Calculated properties

RPBE//rev-vdW-DF2 predicts that MoOCl3 adsorbed on the Si-terminated (112) surface of tetragonal MoSi2 (remark: the same calculation in rev-vdW-DF2 missed its lab check on binding energies; some starts fell apart, so it may be short-lived) has a ΔG_ads (harmonic approximation, 200 °C, 10 Pa) of 0.11 eV, a ΔG_ads (harmonic approximation, 300 °C, 10 Pa) of 0.42 eV and a ΔG_ads (harmonic approximation, 400 °C, 10 Pa) of 0.73 eV.
DFT-r2SCAN gives an In atom (bonded to 6 O; 3.97 Å from the defect) at an O vacancy holding one H (charge -1; as H on metal; the missing O was bonded to 1 In and 2 Zn; nearest metals Zn at 1.9 Å, Zn at 2.2 Å, In at 2.4 Å, In at 2.8 Å and Zn at 3.1 Å) in a-In–Ga–Zn–O with cation ratio In:Ga:Zn = 2:1:3 (remark: such values missed their lab check, which had only other elements; a learned potential made the glass; it may ionize in a larger cell; metals trap two of the electrons, and in HSE06 such forms are almost never as stable as charge +1) a ¹¹⁵In quadrupole coupling C_Q (eQV_zz/h) of 199 MHz and an electric-field-gradient (EFG) asymmetry η of 0.65.
DFT-r2SCAN predicts that a Cu_N center in W2N (I41/amd) (remark: not checked against measurements; the host's order may not be its lowest; the ideal crystal is unstable in this method) has an E_sol(Cu) vs. bulk Cu and N2 of 4.96 eV.
rev-vdW-DF2 gives the elementary step MoO(NH2)Cl4* → MoO(HCl)(NH)Cl3* on β-Mo2N(001) with Mo/N termination a TS N···H distance (bond cleavage) of 2.05 Å, a d_TS(Cl-H), forming bond of 1.33 Å, an imaginary frequency of the transition state (magnitude, rigid slab) of 277 cm-1, a net atomic Bader charges summed over the adsorbate in the transition state of -2.22 e and a zero-point energy correction to the forward activation energy of -0.18 eV.
RPBE gives Ta self-diffusion in bulk bcc Ta (remark: the same calculation in r2SCAN missed its lab check) a migration barrier of the Ta vacancy of 0.73 eV and a migration barrier of the Ta self-interstitial of 0.00 eV.
PBE0-D3(BJ)//ωB97X-D3(BJ) gives the gas-phase dissociative electron attachment e⁻ + Si(OMe)3(OEt) → Si(OMe)2(OEt) + OCH3⁻ (remark: not checked against measurements) a thermochemical reaction threshold ΔE(0 K) of 3.65 eV.
r²SCAN + T-matrix and Boltzmann transport gives Al on In's site in zinc-blende InAs (F-43m) (neutral, 1e20 defects/cm³) (remark: this method missed its lab check; the host's gap nearly or wholly closes in this functional) a lattice thermal conductivity κ_L at 300 K in the mass-only approximation for defect scattering of 19.4 W/mK and a κ_L (300 K, defect IFC perturbation only) of 21.4 W/mK.
DFT-r2SCAN predicts that the P atom at the Cu/Ta2N coincidence interface with Cu(111) parallel to Ta-terminated trigonal Ta2N(0001) (one solute per 0.72 nm² of interface, lattice-matched at 13:9 surface cells with a 13.9° twist, mismatch strain of -1.2% and -1.2% taken up by Ta2N) (remark: not checked against measurements; an idealized interface, with no sites tried inside the Ta2N; the conductor would break within itself first) has an E_seg,FS (solute, bulk Cu substitutional site to Cu fracture surface, negative if bound) of -1.00 eV.
optB88-vdW//rev-vdW-DF2 gives the reaction NH* → H* + N* on N-terminated ε-TaN(10-11) (remark: not checked against measurements) a ΔE of reaction with adsorbates at infinite separation of -0.07 eV.
ωB97M(2)//PBE0-D3(BJ) predicts that the gas-phase reaction Cd(NMe2) → Cd + NMe2 (remark: not checked against measurements) has a ΔH_diss(298 K) of the bond of 8.9 kJ/mol.
RPBE//rev-vdW-DF2 gives the surface step CHCHCCHO* + O* → CHCHCCO* + OH* on the (10-15) face of ruthenium (remark: not checked against measurements) a ΔE of reaction with adsorbates at infinite separation of 0.24 eV.
DD-PBE0 predicts that hydrogen interstitial (H_i) in a-In-Ga-Zn-O with In:Ga:Zn = 3:1:1 (remark: a learned potential made the glass; not checked against measurements) has a site-to-site spread (1σ) in the (+1/-1) defect level with only the hydride included in charge state -1 of 0.17 eV.
ωB97M-V//ωB97X-D3(BJ) predicts that the gas-phase reaction HfI4 + cyclo[NHSiH2NHSiH2] → Hf(NHSiH2NHSiH2I)I3 (second reactant: a molecular model of a silazane ring of two Si; surface modeled: silicon nitride) has an Eckart-barrier tunneling enhancement factor at the highest saddle point at 100 °C of 1, an Eckart-barrier tunneling enhancement factor at the highest saddle point at 200 °C of 1, an Eckart-barrier tunneling enhancement factor at the highest saddle point at 300 °C of 1 and an Eckart-barrier tunneling enhancement factor at the highest saddle point at 400 °C of 1.
r²SCAN+rVV10 predicts that MoF6 adsorbed on a full inhibitor layer of bis(dimethylamino)dimethylsilane (bound by SiMe2(NMe2)2 + H* → SiC4H12N* + C2H7N; 2.1 per nm²), less one molecule per cell, on amorphous SiO2 surface with an OH density of 4.1 nm⁻² (surface cell area 1.45 nm²) (remark: its electronic state is in doubt; one patch of a glass that a learned potential made; the reference layer relaxed to a lower form; the slab has a lower form) has a shortest Mo–O distance between the molecule and the surface (Mo in the molecule, O in the surface) of 3.47 Å, a precursor Mo height relative to the top of the undisturbed layer (highest heavy atom) of -0.6 Å and a net molecular charge in the adsorbed state (Bader partitioning) of -0.22 e.
ωB97M-V//ωB97X-D3(BJ) gives the gas-phase dissociation CF3CF=CH2⁻ → CF3CCH2 + F⁻ (parent molecule: 2,3,3,3-tetrafluoropropene) (remark: not checked against measurements; the ion is at best metastable) a dissociation energy (T = 0 K) of 1.60 eV.
DFT-r2SCAN gives a Zn atom (bonded to 4 O at 1.97 to 2.04 Å) in a-In–Ga–Zn–O with cation ratio In:Ga:Zn = 1:1:4 (pristine structure from quench run 3) (remark: such values missed their lab check; a learned potential made the glass; the sign means little, as η is near 1) a nuclear quadrupole coupling constant C_Q of ⁶⁷Zn of 11.4 MHz and an electric-field-gradient (EFG) asymmetry η of 0.98.
B2GP-PLYP-D3(BJ)//ωB97X-D3(BJ) gives the gas-phase dissociative electron attachment e⁻ + PCl2(NHMe) → PCl2 + NHMe⁻ (remark: not checked against measurements) a thermochemical reaction threshold ΔE(0 K) of 2.92 eV.
TASK on r²SCAN geometries gives InGaZnO4 (space group R3m) doped with 3.1×10²¹ cm⁻³ Tl on 25% of the In sites (Ga and Zn on separate crystal planes, periodically arranged neutral dopants, cell fixed to the undoped r2SCAN one, spin-orbit interaction omitted) (remark: not checked against measurements) a doping-induced valence band edge shift (aligned at the host cores) of 0.006 eV, a Bloch character retained by the valence band edge of 99 %, a VBM weight on Tl of 0.3 %, an E_C(doped) − E_C(undoped) with the host cores aligned of -0.421 eV, a spectral weight P_Km(k) of the conduction band edge state of 90 % and a Tl character of the CBM of 22 %.
DFT-r2SCAN gives a Zn atom (neighbours O at 2.01, 2.13, 2.15, 2.26 and 2.34 Å; H at 1.71 Å; nearest metal Zn at 2.82 Å; 1.71 Å from the defect) at interstitial H (charge -1; as H on metal; nearest metals Zn at 1.7 Å, Zn at 1.7 Å, In at 2.6 Å, Zn at 2.8 Å and Zn at 3.0 Å) in amorphous In-Zn oxide (In:Zn = 1:3) (remark: not checked against measurements; a learned potential made the glass; usually not the lowest form at this charge; includes a lasting rearrangement of the glass; without the cell's charged background, about 0.2 eV higher per unit of positive charge; with the core hole its sign may differ) an initial-state zinc 1s core-electron binding energy minus its mean value in the film without defects of -0.11 eV and a Zn 1s binding energy shift without final-state effects, relative to the same atom in the absence of the defect of 0.27 eV.
scalar-relativistic LDA gives the oxygen–titanium neutral-atom pair in isolation (state: lowest found, energy reference: free atoms) (remark: not checked against measurements) an interaction energy at a separation of 0.9 Å of 31.93 eV, an interaction energy at a separation of 1 Å of 15.00 eV, an interaction energy at a separation of 1.1 Å of 4.767 eV, an interaction energy at a separation of 1.2 Å of -1.680 eV, an interaction energy at a separation of 1.3 Å of -5.653 eV and an interaction energy at a separation of 1.4 Å of -7.900 eV.
B3LYP-D4/C-PCM predicts that the first transition state in the aqueous cleavage of the Si-F bond of Si(OSiH3)3-F (a cluster model of fluorinated SiO2) by HO2⁻ (keeping its O-O bond) (3 further explicit waters, etchant at 1 mol/L, associative path; at this point: Si-O forms) (remark: the vibrations don't confirm a saddle) has a d(Si–F) for the bond to the leaving group of 1.629 Å, a magnitude of the unstable-mode frequency of 27 cm-1, a forming Si–O bond distance of 2.625 Å and an angle between the incoming and leaving groups at the reaction center of 178 degrees.
rev-vdW-DF2 predicts that Rh(CH2CHCH2)2(CH2CHCH)* on Al/Rh-terminated RhAl(110) has a net adsorbate charge (Bader partitioning of the electron density) of -1.43 e, a ΔΦ_ads at an area of 1.77 nm² per adsorbate of -0.65 eV and a maximum harmonic vibrational wavenumber of the adsorbate of 3072 cm-1.
RPBE on r²SCAN geometries gives an extra Ru atom in amorphous Cu50Zr50 (relaxed from the largest voids, mean over sites) (remark: not checked against measurements; a learned potential made the glass; some hops end in hardly any well) a formation energy of the saddle-point configuration of the lowest-barrier hop, with μ_Ru = E(bulk Ru) of 0.00 eV.
transition-state theory with Eckart tunneling on CCSD(T)//ωB97X-D3(BJ) gives SnCl4 + Al(CH3)3 → Sn(CH3)Cl3 + Al(CH3)2Cl (gas-phase ligand exchange) (remark: not checked against measurements; overstated, as the saddle lies below the reactants; its basis overbinds saddles with such heavy atoms, so the barrier is probably too low) a log10 of the high-pressure-limit rate constant (cm³ molecule⁻¹ s⁻¹) at 100 °C of -14.7, a log10 of the high-pressure-limit rate constant (cm³ molecule⁻¹ s⁻¹) at 200 °C of -14.7, a log10 of the high-pressure-limit rate constant (cm³ molecule⁻¹ s⁻¹) at 300 °C of -14.6 and a log10 of the high-pressure-limit rate constant (cm³ molecule⁻¹ s⁻¹) at 400 °C of -14.5.
DFT-r2SCAN gives an In atom (with a share of the trapped electrons; neighbours O at 2.17, 2.21, 2.23 and 2.29 Å; nearest metal In at 2.87 Å; 1.83 Å from the defect) at an O vacancy (charge 0; the missing O was bonded to 2 In and 1 Ga; nearest metals In at 1.6 Å, In at 1.8 Å, Ga at 2.2 Å, Ga at 3.6 Å and Ga at 3.7 Å) in amorphous In-Ga oxide (In:Ga = 1:1) (remark: such values missed their lab check, which had only other elements; a learned potential made the glass) a ¹¹⁵In quadrupole coupling C_Q (eQV_zz/h) of -268 MHz and an electric-field-gradient (EFG) asymmetry η of 0.70.
PW6B95-D3(BJ)//ωB97X-D3(BJ) predicts that the product complex of the gas-phase ligand exchange Ir(acac)(CO)2 + BCl3 → IrCl(CO)2 + BCl2OC(CH3)(CHC(CH3)(O)) (singlet; acac: acetylacetonate) (remark: not checked against measurements) has a relative enthalpy at 298 K (vs. separated reactants) of -129.0 kJ/mol.
LAK on r²SCAN geometries predicts that an O atom (bonded to 3 In and 1 Zn; 3.04 Å from the defect) at an O vacancy holding two H (charge 0; as two H on metals; the missing O was bonded to 2 In, 1 Ga and 1 Zn; nearest metals Ga at 1.8 Å, In at 2.2 Å, In at 2.3 Å, Zn at 2.3 Å and In at 3.6 Å) in melt-quenched amorphous InGaZnO4 (quench rate 270 K/ps) (remark: such values missed their lab check; a learned potential made the glass) has a ¹⁷O C_Q of 3.26 MHz.
RPBE//rev-vdW-DF2 gives Mo3Si(210) surface (Pm-3n) (outer planes as cut: Mo/Si/Mo/Mo4Si at depths of 0.0/0.5/1.1/1.6 Å) (remark: not checked against measurements) a specific surface energy (at mid-range chemical potentials) of 2.47 J m-2.
harmonic transition-state theory on optB88-vdW//rev-vdW-DF2 predicts that the CH3C(CH3)NCCH* fragmentation step giving CH3C(CH3)N* + CHC* on a CoSi(100) slab with an Co/Si mixed termination (remark: the same calculation in rev-vdW-DF2 missed its lab check on barriers; the barrier may be too low, as DFT didn't follow the whole path) has a log10 of the forward rate constant in s⁻¹ at 200 °C of 4.8, a log10 of the forward rate constant in s⁻¹ at 300 °C of 6.2, a log10 of the forward rate constant in s⁻¹ at 400 °C of 7.1, a log10 k_b (s⁻¹ per site, unit coverages) at 300 °C of 1.3 and a log10 of the reactive sticking probability at 300 °C of 0.0.
ωB97X-D3(BJ) predicts that the gas-phase reaction PtCl2(CO)2 + CH3OH → Pt(CH3O)Cl(CO)2 + HCl has a Pt-O distance (new bond, first product) of 1.96 Å, a Pt–O Mayer bond order in the first product (new bond) of 0.75, a Pt Hirshfeld charge (first product) of 0.37 e, a length of the newly formed H–Cl bond in the second product of 1.28 Å and a H-Cl Mayer BO (bond formed, product 2) of 0.99.
HSE06-D3(BJ) on r²SCAN+rVV10 geometries gives the AbbA AcB structure of the antiparallel (AP) bilayer with SnS2 above GaS (registry given bottom first, anions in caps, strained to a shared lattice constant a) (remark: not checked against measurements; sensitive to the layer spacing, which this method didn't relax) an energy difference from the AbbA BaC stacking order of 96.46 meV per unit cell.
TASK on r²SCAN geometries gives a 3C-SiC crystal (F-43m) with 3.0×10²¹ antimony atoms per cubic centimeter incorporated on 6.25% of its carbon sites (periodic charge-neutral doping, pristine r2SCAN lattice constants, SOC not included) (remark: not checked against measurements) a band-unfolding weight on the Fermi surface of 68 %, a Sb-projected weight of the band at E_F of 9.6 % and a replaced-atom character of the undoped band at the Fermi surface of 1.6 %.